Computed values

r2SCAN predicts that BaNiSi2 in Pmmn has a bulk resistivity times mean free path along the axis where the product is largest of 158 ×10⁻¹⁶ Ω m².
r2SCAN gives Sr2Mg3Al in R-3m a bulk resistivity times mean free path along the axis where the product is largest of 17.1 ×10⁻¹⁶ Ω m².
r2SCAN gives Ca6Zn2In in Immm a bulk resistivity times mean free path along the axis where the product is largest of 46.2 ×10⁻¹⁶ Ω m² and a charge-current spin polarization Pj of 17 %.
r2SCAN gives SrMgPd in P-62m a bulk resistivity times mean free path along the axis where the product is largest of 23.0 ×10⁻¹⁶ Ω m².
r2SCAN gives Ta6Mo3Ir in P21/m a bulk resistivity times mean free path along the axis where the product is largest of 13.8 ×10⁻¹⁶ Ω m².
r2SCAN predicts that La12Si5Bi in Immm has a bulk resistivity times mean free path along the axis where the product is largest of 57.3 ×10⁻¹⁶ Ω m² and a charge-current spin polarization Pj of 6 %.
r2SCAN predicts that MgCo3B2 in P6/mmm has a bulk resistivity times mean free path along the axis where the product is largest of 17.3 ×10⁻¹⁶ Ω m².
r2SCAN gives Sc5SnSe4 in I4/m a bulk resistivity times mean free path along the axis where the product is largest of 18.5 ×10⁻¹⁶ Ω m².
r2SCAN predicts that Y2RhSb in P2_1/m has a bulk resistivity times mean free path along the axis where the product is largest of 149 ×10⁻¹⁶ Ω m².
r2SCAN predicts that Ti4SiN3 in P6_3/mmc has a bulk resistivity times mean free path along the axis where the product is largest of 12.6 ×10⁻¹⁶ Ω m².
r2SCAN predicts that Hf3TaAl8 in R3m has a bulk resistivity times mean free path along the axis where the product is largest of 18.9 ×10⁻¹⁶ Ω m².
r2SCAN gives Pd2GaBi in Pmmn a bulk resistivity times mean free path along the axis where the product is largest of 16.2 ×10⁻¹⁶ Ω m².